Simulation summary

* Sn2Ge2O7 (C2): DFT-r2SCAN density 5.71 g/cm³, energy above competing phases 103 meV/atom, cohesive energy 4.77 eV/atom
* Mn5Si3-type Y5Si3, species: S Se: DFT-r2SCAN energy given off on taking up solid S 4.31 eV per S atom, mass that the first step takes up as S 12.1 %, energy given off on taking up solid Se 3.93 eV per Se atom, mass that the first step takes up as Se 29.9 %
* ZnIn2SnP4 (I-4): derived from HSE06, and from the study of doping limits (r²SCAN, against HSE06's band edges) span between the two doping limits 0.99 eV
* MnGe2Se4 (R-3m): r²SCAN+rVV10 bulk modulus 42 GPa
* BaZn2As2 (P-3m1), neutral Zn vacancy, Zn-rich: DFT-r2SCAN formation energy 1.91 eV
* Zn3Al2Se6 (R3): DFT-HSE06 net magnetic moment 0.00 μB/atom
* FeCu3Al6 (P3m1): DFT-r2SCAN net magnetic moment 0.00 μB/atom
* KLaSiSe4 (P21), (10-4) surface: DFT-r2SCAN surface energy 0.24 J/m2
* MnCo3 (Pmmn): DFT-r2SCAN density 8.27 g/cm³, energy above competing phases 181 meV/atom, cohesive energy 4.28 eV/atom, states at Fermi level 0.86 per eV per atom
* IrCuAl2 (P4/mmm): r²SCAN+rVV10 density 9.83 g/cm³, energy above competing phases 88 meV/atom, cohesive energy 5.42 eV/atom, states at Fermi level 0.25 per eV per atom
* Zr3N2 (R-3c), (01-12) surface: DFT-r2SCAN adsorption energy of whole H2 in r2SCAN -0.40 eV
* GdZrSb (I4/mmm): DFT-r2SCAN (remark: the magnetic order is undecided) net magnetic moment 0.00 μB/atom
* FeNiPt6 (P4/mmm): DFT-r2SCAN calculated band gap 0.00 eV
* Sr2FeTaO6 (C2/m): r²SCAN+rVV10 density 6.80 g/cm³, energy above competing phases -42 meV/atom, cohesive energy 6.41 eV/atom
* Na2CaV4O12 (P4/nbm): r²SCAN+U volume 13.9 Å³/atom
* CsI (Fm-3m), (100) surface: r²SCAN+rVV10 surface energy 0.13 J/m2
* TiCu3 (Pmmn): DFT-r2SCAN shear modulus 58 GPa, Young's modulus 156 GPa
* Cu11In9 (P2/m), (310) surface: DFT-r2SCAN surface energy 0.93 J/m2
* CaPd5Ge2 (I4/mmm): DFT-r2SCAN volume 16.2 Å³/atom
* Ir3Sn7 (Im-3m), (321)-oriented surface: DFT-r2SCAN surface energy 0.86 J/m2
* 2H-TaSe2 (P63/mmc): r²SCAN+rVV10 density 8.35 g/cm³, energy above competing phases -72 meV/atom; vs measured: density 8.669 g/cm³ (2H)
* MgAl2SiN4 (Pc): G0W0@r²SCAN calculated least direct gap by G0W0 with spin-orbit coupling 6.23 eV, calculated excess of the least direct gap over the band gap by G0W0 with spin-orbit coupling 0.05 eV
* sanbornite (barium disilicate): DFT-HSE06 calculated band gap 6.60 eV
* Rb16Hg7TiF32 (P4/mmm): r²SCAN0 calculated band gap 2.31 eV